DFT results

r2SCAN run on silicon at the Σ3 (110) twist boundary in body-centered cubic molybdenum, solute at its minimum-energy site, area per solute 0.84 nm² finished: nearest Mo neighbor distance of the Si solute = 2.66 Å, Bader charge on the Si solute atom = -0.57 e, atomic volume of the Si solute (Voronoi) = 15.5 Å^3